PBE0-D3(BJ) predicts that the gas-phase reaction InH2(SiMe3) → InH2 + SiMe3 (remark: not checked against measurements) has a BDE_298 of 250.6 kJ mol⁻¹ and an entropy of reaction at 298 K and 1 bar of 140 J/(mol K).

PBEsol (partly with r²SCAN force constants) + T-matrix and Boltzmann transport gives substitutional lanthanum on the hafnium site (La_Hf) in monoclinic hafnia (charge state -1, free-carrier scattering neglected, defect concentration 1 × 10²⁰ cm⁻³, directionally averaged) (remark: the same calculation in r2SCAN missed its lab check on dopants that give free carriers; the defect's scattering is probably a little low; the host's anharmonic force constants fit less well than usual) a loss of lattice thermal conductivity (LTC) at 300 K of 15 % and an extra thermal resistivity at T = 300 K of 14 m K/kW.

PBE0-D3(BJ)/SMD//B3LYP-D4 with 12 explicit outer waters gives the aqueous equilibrium [Pd(H2O)4]²⁺ + C2H8N2 ⇌ [Pd(C2H8N2)(H2O)2]²⁺ + 2 H2O (ligand, in any protonation state: ethylenediamine) (remark: the same calculation in ωB97M-V/SMD missed its lab check; the method's mean absolute error on like measurements is 2.2 log units; a structure keeps a stray imaginary mode) a common logarithm of the equilibrium binding constant at 25 °C of 25.4.

transition-state theory on r²SCAN+rVV10 predicts that a single Ru adatom on Cu(111) with Bi in a quarter of its top layer (remark: not checked against measurements; the adatom is metastable, as it's lower once it enters or rearranges the surface; functionals disagree on its spin; the added element's arrangement is assumed; the prefactor is assumed, and may be tenfold off) has a rate constant k_ex(25 °C) per path for exchange with a surface atom of 0.00065 s⁻¹, a rate constant k_ex(100 °C) per path for exchange with a surface atom of 0.88 s⁻¹, a rate constant k_ex(250 °C) per path for exchange with a surface atom of 3300 s⁻¹ and a rate constant k_ex(400 °C) per path for exchange with a surface atom of 320000 s⁻¹.

RPBE + defect scattering theory predicts that C on Au's site in AuAl2 (space group Fm-3m) (remark: not checked against measurements; spin-orbit coupling would change it; another form has nearly the same energy) has a Δρ_0/c in the dilute limit of 12.4 μΩ cm per at.%.

r²SCAN gives interstitial H next to interstitial H in rhombohedral LaAlO3 (space group R-3c) (in its lowest form at each charge) (remark: rough, as the host's stress is far from linear; not checked against measurements) an algebraically smallest eigenvalue of P_ij, the elastic dipole tensor, in the +2 charge state with E_F at the valence-band edge (positive if the crystal expands) of 3.5 eV, an intermediate principal double-force moment of the defect (elastic dipole, positive = expansive), charge +2, Fermi level at the top of the valence band of 7.2 eV and a most positive principal value of the elastic dipole tensor for charge state +2, Fermi level pinned at the VBM (positive for an expansive defect) of 19.9 eV.

HSE06 + transition-state theory with a kT/h prefactor predicts that a Ge dangling bond back-bonded to three Ge atoms near the SiO2/Ge(001) interface (1.1 Å into the Ge from interface 2, total charge 0, reaction: Ge• + H2 → Ge-H + H) (remark: one path at one site in one model; not checked against measurements) has a log₁₀ of the forward reaction rate (s⁻¹) including zero-point energy at 125 °C of -4.8 and a log₁₀ of the forward reaction rate (s⁻¹) including zero-point energy at 400 °C of 2.7.

r²SCAN gives an O atom (bonded to 2 Ga and 1 Zn; 2.85 Å from the defect) at an O vacancy holding one H (charge +1; as H on metal; the missing O was bonded to 3 Ga; nearest metals Ga at 1.7 Å, Ga at 1.8 Å, Ga at 2.2 Å, Ga at 3.5 Å and Ga at 3.5 Å) in gallium zinc oxide (amorphous, 5 Ga per 1 Zn) (remark: such values missed their lab check; a learned potential made the glass) a ¹⁷O quadrupole coupling constant (C_Q) of 4.98 MHz and an asymmetry parameter η of the electric field gradient tensor of 0.64.